Task: estimate the PBE0 result for a Ca dopant on a Zr site (Ca_Zr) in monoclinic ZrO2 (space group P21/c) (remark: the host may rearrange around Ca_Zr(0)).
Answer: transition level above valence band (0/-2) 1.64 eV

Task: estimate the r2SCAN+rVV10 with HSE06 band edges result for a N dopant on a S site (N_S) in In4HgP4S (space group R3m).
Answer: transition level above valence band (0/-1) 0.04 eV and transition level below conduction band (0/-1) 1.13 eV

Task: estimate the r2SCAN with HSE06 band edges result for a Li vacancy (V_Li) in spodumene (AlLiSi2O6) (remark: further charges may be stable).
Answer: transition level above valence band (0/-1) 1.74 eV and transition level below conduction band (0/-1) 5.81 eV

Q: What does r2SCAN+rVV10 with HSE06 band edges give for a N dopant on a Te site (N_Te) in AlZnSbTe (space group R3m)?
A: The transition level above valence band (0/-1) is 0.05 eV and the transition level below conduction band (0/-1) is 2.00 eV.

Q: What does r2SCAN with HSE06 band edges give for a N dopant on a S site (N_S) in Zn3Mg2SeS4 (space group I-4m2) (Wyck. 4f, x/a = 0, y/b = 0.5, z/c = 0.64)?
A: The transition level above valence band (0/-1) is 0.84 eV and the transition level below conduction band (0/-1) is 2.69 eV.

Task: estimate the r2SCAN+rVV10 with HSE06 band edges result for a Sr vacancy (V_Sr) in ScSr3P3 (space group P21/c) (4e site (0.31, 0.74, 0.79)) (remark: further charges may be stable).
Answer: transition level above valence band (+3/+2) 0.34 eV, transition level below conduction band (+3/+2) 2.01 eV, transition level above valence band (+2/-1) 0.69 eV, transition level below conduction band (+2/-1) 1.66 eV, transition level above valence band (-1/-2) 0.73 eV and transition level below conduction band (-1/-2) 1.61 eV

Task: estimate the r2SCAN with HSE06 band edges result for a Ti dopant on a Ta site (Ti_Ta) in wolframite-type TaScO4 (remark: further charges may be stable).
Answer: transition level above valence band (+3/+1) 0.71 eV, transition level below conduction band (+3/+1) 5.09 eV, transition level above valence band (0/-1) 1.12 eV, transition level below conduction band (0/-1) 4.68 eV, transition level above valence band (-1/-2) 5.17 eV and transition level below conduction band (-1/-2) 0.63 eV

Task: estimate the r2SCAN with HSE06 band edges result for a N dopant on a S site (N_S) in Zn2CdS3 (space group Cc) (site at 0.11 0.42 0.37, multiplicity 4, Wyckoff letter a) (remark: further charges may be stable).
Answer: transition level above valence band (0/-1) 0.56 eV and transition level below conduction band (0/-1) 2.26 eV

Task: estimate the r2SCAN with HSE06 band edges result for a native Y interstitial (Y_i) in YCN2F (space group P21/m).
Answer: transition level above valence band (+3/+1) 2.50 eV, transition level below conduction band (+3/+1) 2.05 eV, transition level above valence band (+1/0) 3.45 eV and transition level below conduction band (+1/0) 1.11 eV

Q: What does r2SCAN with HSE06 band edges give for an Al vacancy (V_Al) in NbAlSr4O8 (space group P21/c) (remark: further charges may be stable)?
A: The transition level above valence band (+1/0) is 1.53 eV, the transition level below conduction band (+1/0) is 3.07 eV, the transition level above valence band (0/-1) is 1.84 eV, the transition level below conduction band (0/-1) is 2.76 eV, the transition level above valence band (-1/-3) is 2.01 eV and the transition level below conduction band (-1/-3) is 2.59 eV.

Task: estimate the HSE06 result for a Si dopant on a Ga site (Si_Ga) in Ga7ScN8 (space group Cm) (site 4b, x/a = 0.25, y/b = 0.25, z/c = 0.5).
Answer: transition level above valence band (+1/0) 3.36 eV and transition level below conduction band (+1/0) 0.03 eV

Q: What does HSE06 give for a Ge vacancy (V_Ge) in Ga2GeSe (space group I-42d) (remark: further charges may be stable)?
A: The transition level above valence band (+2/0) is 0.29 eV, the transition level below conduction band (+2/0) is 0.91 eV, the transition level above valence band (0/-2) is 0.73 eV and the transition level below conduction band (0/-2) is 0.47 eV.

Task: estimate the r2SCAN+rVV10 with HSE06 band edges result for a Li dopant on a Zn site (Li_Zn) in GaZnLa3Se7 (space group P63).
Answer: transition level above valence band (0/-1) 0.03 eV and transition level below conduction band (0/-1) 2.42 eV

Task: estimate the DD-RSH-CAM result for a Te vacancy (V_Te) in Cd4Te3S (space group Pmm2) (1c site (0.5, 0, 0.27)) (remark: further charges may be stable).
Answer: transition level above valence band (+2/0) 1.15 eV and transition level below conduction band (+2/0) 0.55 eV

Q: What does r2SCAN with HSE06 band edges give for Sr vacancy in SrSiN2 (space group P21/c)?
A: The transition level above valence band (-1/-2) is 0.75 eV and the transition level below conduction band (-1/-2) is 3.33 eV.

Task: estimate the r2SCAN with HSE06 band edges result for a native O interstitial (O_i) in Ga2Ba4O7 (space group P21/c) (remark: further charges may be stable).
Answer: transition level above valence band (+1/0) 0.87 eV, transition level below conduction band (+1/0) 4.17 eV, transition level above valence band (0/-2) 2.00 eV and transition level below conduction band (0/-2) 3.05 eV

Task: estimate the r2SCAN+rVV10 with HSE06 band edges result for H in an interstitial position (H_i) in RhGeTe3 (space group R-3).
Answer: transition level above valence band (+1/0) 0.34 eV, transition level below conduction band (+1/0) 0.26 eV, transition level above valence band (0/-1) 0.43 eV and transition level below conduction band (0/-1) 0.17 eV

Task: estimate the r2SCAN with HSE06 band edges result for a Si dopant on a P site (Si_P) in Ag3P11 (space group Cm) (site 4b, x/a = 0.33, y/b = 0.28, z/c = 0.27).
Answer: transition level above valence band (0/-1) 0.04 eV and transition level below conduction band (0/-1) 1.40 eV

Q: What does r2SCAN with HSE06 band edges give for a C dopant on an O site (C_O) in pyrite-type MgO2?
A: The transition level above valence band (+2/+1) is 0.66 eV, the transition level below conduction band (+2/+1) is 5.70 eV, the transition level above valence band (-1/-2) is 2.35 eV and the transition level below conduction band (-1/-2) is 4.00 eV.

Task: estimate the HSE06 result for S on O's site next to Ti on Ga's site in β-Ga2O3 (space group C2/m).
Answer: transition level above valence band (+3/+1) 1.29 eV, transition level below conduction band (+3/+1) 2.90 eV, transition level above valence band (+1/0) 3.38 eV and transition level below conduction band (+1/0) 0.81 eV

Q: What does HSE06 give for Sb on Te's site in Sc2TeO6 (space group P42/mnm) (remark: further charges may be stable)?
A: The transition level above valence band (0/-1) is 0.32 eV and the transition level below conduction band (0/-1) is 4.02 eV.

Task: estimate the HSE06 result for a native Ge interstitial (Ge_i) in pyrochlore Y2Ge2O7 (remark: further charges may be stable).
Answer: transition level above valence band (+4/+2) 2.84 eV, transition level below conduction band (+4/+2) 2.35 eV, transition level above valence band (+2/0) 4.29 eV and transition level below conduction band (+2/0) 0.89 eV

Task: estimate the HSE06 result for a C dopant on an As site (C_As) in chalcopyrite SnBeAs2 (space group I-42d).
Answer: transition level above valence band (0/-1) 0.03 eV and transition level below conduction band (0/-1) 1.31 eV

Q: What does r2SCAN+rVV10 with HSE06 band edges give for Sb on Se's site in Ga2TeSe4 (space group I4/m)?
A: The transition level above valence band (0/-1) is 0.54 eV and the transition level below conduction band (0/-1) is 1.66 eV.